Q: What does DFT-PBEsol give for Nb6C5As (space group P-31m)?
A: The calculated Eg is 0.0 eV.